Calculated properties

Cs3YSc2Te6 (space group C2/m) was studied in r²SCAN+rVV10 shifted to the HSE06 gap, where its refractive index along c* at a wavelength of 589 nm equals 2.73, its nb(589 nm) equals 3.09 and its index of refraction for a-polarized light (589 nm) equals 3.09.

Rb₂PoBr₆ (space group I4/m) was studied in r²SCAN+rVV10 shifted to the HSE06 gap, where its ordinary refractive index at 589 nm equals 2.25 and its index of refraction along c at a wavelength of 589 nm equals 2.23.

Within r²SCAN+rVV10 shifted to the HSE06 gap, AlPNCl₅ (space group P1̄) is found to have a refractive index at 589 nm for light polarized at 53° to a of 1.66, a refractive index n at 18° from [010] (λ = 589 nm) of 1.69 and a refractive index at 589 nm for light polarized at 44° to a of 1.71.

LiSrAcS3 (space group P21/m) was studied in r²SCAN+rVV10 shifted to the HSE06 gap, where its refractive index at 589 nm for light polarized at 30° to a equals 2.21, its nb(589 nm) equals 2.26 and its index of refraction at 589 nm for light polarized 38° from the c-axis equals 2.27.